Simulation summary

Q: What does the study of doping limits (r2SCAN+rVV10, against HSE06's band edges) give for H1 I2 Y1 (space group P6₃/mmc)?
A: The n-type doping limit (E_CBM − E_F) is 0.06 eV and the VBM-referenced Fermi energy at the hole-doping limit is 1.77 eV.

Task: estimate the the study of doping limits (r2SCAN, against HSE06's band edges) result for alpha-SrHPO₄ (space group P1̄).
Answer: n-type doping limit (E_CBM − E_F) 3.75 eV